First-principles data

GW (G₀W₀@PBE) predicts that monoclinic ordered ZnS0.25Te0.125Se0.625 [Pm] has a threshold energy for strong absorption (10 per micrometer) of 3.651 eV, an optical reflectivity at a wavelength of 589 nm of 21.54 %, a refractive index n (λ = 589 nm) of 2.732, an extinction coefficient k at 589 nm of 0.015, a refractive index n (λ = 193 nm) of 3.311 and an extinction coefficient k at 193 nm of 2.365. r²SCAN gives the (10-11) surface of Li2SrAg2P2 [R-3m] (7.4 Å film) an ionization potential (IP) of 3.42 eV. r²SCAN+D3(BJ)+SOC predicts that a (10-10) slab of rhombohedral Y4PdAg2Ga [R-3m] (film thickness 4.3 Å) has an electron work function of 3.09 eV. HSE06 predicts that a (100) slab of tetragonal TaVSi [P4/nmm] (film thickness 5.3 Å) (remark: doubtful: it includes the strain energy of another functional's geometry) has an E_surf of 3.10 J m-2. r²SCAN gives a neutral titanium vacancy defect (site 1 of 2) in orthorhombic Ti6CO2 [Pnnm] (periodic cell with 36 atoms) an average outward displacement of the defect's nearest neighbors of 0.063 Å and a maximum change in position of a host atom of 0.130 Å. HSE06 gives a (101) slab of tetragonal ordered Ta0.1Nb0.9 [P4/mmm] (film thickness 9.6 Å) a DOS within ~0.2 eV of E_F of 0.845 states/eV per atom. r²SCAN predicts that a (11-20) slab of rhombohedral ordered Cd0.25Hg0.75Te [R3m] (film thickness 4.6 Å) has an E_surf of 0.14 J m-2. HSE06 gives the (0001) surface of V2Mo2Al3 [R-3m] (12.3 Å film) a computed energy gap of 0.00 eV. v2-sregTM predicts that substitutional zinc on the palladium site (site 2 of 5) in tetragonal MnPd14Ga [P4/mmm] (site fraction 1/28) (remark: doubtful) has a net spin magnetization integrated over the cell of 11.76 μ_B. PBEsol predicts that substitutional nickel on the cobalt site in monoclinic Pb2CoTeO6 [C2/m] (site fraction 1/4) has a computed energy gap between occupied and unoccupied states of 0.000 eV. PBEsol gives a (110) slab of tetragonal Ti4Pt5Zn [P4/mmm] (film thickness 7.9 Å) an E_surf of 2.35 J m-2. LDA predicts that rhombohedral HgZn2S3 [R3m] has a CBM effective mass of 0.08 mₑ.